Computed values

LAK on r2SCAN geometries run on amorphous indium gallium zinc oxide with an atomic ratio of In:Ga:Zn = 1:4:1, O atom (bonded to 1 In, 1 Ga and 1 Zn; 3.14 Å from the defect) at interstitial H (charge -1; as a hydroxyl; nearest metals Zn at 2.3 Å, Ga at 2.3 Å, In at 2.5 Å, Ga at 2.8 Å and Ga at 3.0 Å) (remark: such values missed their lab check; a learned potential made the glass; metals trap two of the electrons, and in HSE06 such forms are almost never as stable as charge +1; the sign means little, as η is near 1) finished: ¹⁷O quadrupole coupling constant (C_Q) = -3.91 MHz
r2SCAN run on amorphous Ga-Zn-O with Ga:Zn = 2:1, O atom (bonded to 3 Ga; 3.52 Å from the defect) at an O vacancy (charge +2; the missing O was bonded to 2 Ga and 1 Zn; nearest metals Ga at 1.9 Å, Ga at 2.1 Å, Zn at 2.5 Å, Ga at 3.4 Å and Ga at 3.5 Å) (remark: such values missed their lab check; a learned potential made the glass) finished: ¹⁷O quadrupole coupling constant (C_Q) = 5.25 MHz, asymmetry parameter η of the electric field gradient tensor = 0.38